First-principles data

formula  space group  functional  remark  bulk over shear modulus  longitudinal sound speed [km/s]  transverse sound speed [km/s]  mean sound speed [km/s]  Debye temperature [K]  minimum lattice thermal conductivity [W/(m K)]
IrSr3Ba  P21  r²SCAN+rVV10  metallic, and in good metals electrons carry most of the heat  1.57  2.56  1.50  1.67  139  0.24
AlY2Si  Pmc21  DFT (r2SCAN)  metallic, and in good metals electrons carry most of the heat  1.37  6.17  3.75  4.15  431  0.93